DFT results

Within GGA-PBE, CdZnSi (P-6m2) (at 4 GPa) (remark: doubtful) is found to have a maximum first-shell bond length around silicon of 2.489 Å.
CoNiGeSi (Pmn21) (-2.25% uniaxial strain along [100]) was studied in GGA-PBE, where its maximum first-shell bond length around silicon equals 2.722 Å.